SG4 run on AgCuCdSnSe₂S₂ in C2, #5, SL with (m, n) = (1, 1) finished: spectral reflectance at 589 nm = 21.95 %, RI at 589 nm = 2.529, extinction coefficient at 589 nm = 0.712, RI at 193 nm = 1.921, extinction coefficient at 193 nm = 1.897
SCAN run on ZrNbGa in P4/nmm finished: spectral reflectance at 589 nm = 48.31 %, RI at 589 nm = 3.103, extinction coefficient at 589 nm = 2.679, RI at 193 nm = 1.781, extinction coefficient at 193 nm = 1.851
revTPSS run on TiAuGeSi in P4/nmm, #129 finished: spectral reflectance at 589 nm = 62.51 %, RI at 193 nm = 1.271, extinction coefficient at 193 nm = 2.535
PBEsol run on TaTiW2 in P4/mmm, 1 + 1 superlattice finished: spectral reflectance at 589 nm = 51.88 %, RI at 193 nm = 1.025, extinction coefficient at 193 nm = 3.087